| compound | symmetry | theory | mean distance from the Cr site to its 8 nearest neighbours [Å] |
|---|---|---|---|
| Cr2Fe3Co2 | Cm | PBEsol | 2.412 |
| CrMo₂Mn₆Si₃ | C2/m | r2SCAN | 2.444 |